First-principles data

ωB97X-D3(BJ) predicts that gaseous Bi(NMe2)2⁺ (singlet, cation of: bis(dimethylamido)bismuth) has a bismuth–nitrogen distance (centre to ligand) of 2.031 angstrom and an angle between two Bi–N bonds of 102 °.